Calculated properties

With r2SCAN+rVV10, we obtain for a surface Ti atom (bonded to 12 Ti, and to W of the adsorbate; 0.6 Å below the adsorbate-free surface's top heavy atom) beside the adsorbed product of the step WCl5 → WCl4* + Cl* on clean Ti(0001) (coverage 0.84 per nm²) (remark: the product may have lower forms) a minimum Ti–Ti bond length of 2.59 Å, a length of the longest titanium–titanium bond of 3.67 Å and a d(Ti–W_ads) of 2.32 Å.